dimerized Ge(100) (2×1) fully covered by OH/H pairs, one per dimer, with the OH groups in line along one side of the row, C atom (in C2H5Zn; bonded to 3 H and C) of reacted ZnEt2 (split into C2H6OZn (with OH from the slab, on O) and C2H5 (on Ge)), 0.78 nm⁻² coverage by r2SCAN on r2SCAN+rVV10 geometries (remark: other products may be lower) => ground-state q_Bader(C) 0.01 e, Bader charge on C in the core-hole state, including the charge of the hole -1.10 e, change in adsorbate Bader electron population from the ground state to the core-hole state (overestimates electron transfer) 0.14